{"formula": "ScTiNi4Ga2", "sg": "P-6m2", "xc": "DFT (r2SCAN)", "unscreened intraband plasma energy [eV]": 4.10, "minimum principal-axis bare plasma energy ħω_p,min [eV]": 2.87, "lowest plasmon frequency [eV]": 14.54, "opaque-surface solar absorptance α_sol [%]": 43, "fraction of daylight transmitted by a 10-nm-thick film [%]": 22, "spectral width of the hyperbolic regime [eV]": 0.00}
{"formula": "monoclinic Na2CaNpTe4", "sg": "P2/m, #10", "xc": "r2SCAN+rVV10", "electron effective mass m_n* (density of states) [m_e]": 2.7, "effective density of states in the conduction band at 300 K [cm^-3]": 1.1e+20, "splitting between the lowest CB and the next like-spin CB [eV]": 0.08, "hole eff. mass [m_e]": 1.3, "valence-band density-of-states effective mass [m_e]": 3.2, "valence-band effective DOS at 300 K [cm^-3]": 1.5e+20}
{"formula": "trigonal Cs3K(SeO3)2", "sg": "P-3m1, #164", "xc": "DFT (r2SCAN)", "nearest-neighbour Se–O distance [Å]": 1.70, "nearest-neighbour K–O distance [Å]": 2.73, "nearest-neighbour Cs–O distance [Å]": 3.12}
{"formula": "orthorhombic La4SnCSb", "sg": "Cmcm, #63", "xc": "DFT (r2SCAN)", "nearest-neighbour La–C distance [Å]": 2.42, "nearest-neighbour La–Sn distance [Å]": 3.24, "nearest-neighbour La–Sb distance [Å]": 3.41}
{"formula": "triclinic Eu(H2SO4)2(HSO4)2", "sg": "P-1, #2", "xc": "r2SCAN+rVV10", "net spin moment [μB/atom]": 0.26}
{"formula": "monoclinic MgSc2V2O8", "sg": "C2, #5", "xc": "r2SCAN+U", "m_e* (2° from [001]) [m_e]": 2.5, "effective mass of conduction electrons along a direction inclined 2° to the reciprocal lattice vector a* [m_e]": 42}
{"formula": "hexagonal Sc3RhAl3Si2", "sg": "P-62m, #189", "xc": "DFT (r2SCAN)", "formation energy from the elements [eV per atom]": -0.90}
{"formula": "La2Zn3InAl4", "sg": "P-4m2", "xc": "DFT (r2SCAN)", "La-site V_zz [×10²¹ V/m²]": 5.70, "(V_xx − V_yy)/V_zz at the La site": 0.32, "magnitude of C_Q(La) [MHz]": 28.4, "highest NQR transition frequency for La [MHz]": 6.02, "In-site V_zz [×10²¹ V/m²]": -9.15, "(V_xx − V_yy)/V_zz at the In site": 0.00}